DFT results

r2SCAN+rVV10 run on SiCl3 adsorbate on a hydroxylated α-Al2O3(0001) surface with a bridging OH coverage of 15.3 per nm², molecular adsorbate, areal density 0.73 nm⁻² (remark: a bond of the surface opens) finished: length of the shortest adsorbate-to-surface Si-O bond = 1.75 Å, minimum H-bond length, surface O-H···Cl (H···acceptor distance) = 2.09 Å, maximum change in Si–Cl bond length upon adsorption = 0.286 Å
r2SCAN+rVV10 run on SiH2 on a Si(100)-(2×1) slab whose dimers each hold one OH and one H, with all OH on the same side of the row, molecular adsorbate, areal density 0.85 nm⁻² (remark: at best metastable, as a reacted form is lower in r2SCAN+rVV10) finished: length of the shortest adsorbate-to-surface Si-O bond = 1.89 Å, maximum change in Si–H bond length upon adsorption = -0.016 Å
r2SCAN+rVV10 run on SiH2Cl2 adsorbate on non-crystalline InGaZnO4 with an areal density of 6.9 OH groups per nm², molecular adsorbate, areal density 0.86 nm⁻² (remark: one small patch, and a learned potential made the glass; the surface is metastable, as it has a lower form; at best metastable, as a reacted form is lower in r2SCAN+rVV10) finished: length of the shortest adsorbate-to-surface Si-O bond = 1.84 Å, minimum H-bond length, surface O-H···Cl (H···acceptor distance) = 2.08 Å, maximum change in Si–Cl bond length upon adsorption = 0.275 Å, maximum change in Si–H bond length upon adsorption = -0.003 Å